According to G₀W₀@HSE06 (with r²SCAN's spin-orbit coupling added), rhombohedral Rb3SbTe4 (R3c) (start: HSE06) has a least direct gap by G0W0 from HSE06 with spin-orbit coupling of 2.00 eV and an excess of the least direct gap over the band gap by G0W0 from HSE06 with spin-orbit coupling of 0.00 eV. At the r²SCAN+rVV10 level, monoclinic Fe4S3 (P2_1/m) shows a density of 4.62 g/cm³, an energy above competing phases of 104 meV/atom and a cohesive energy of 4.48 eV/atom.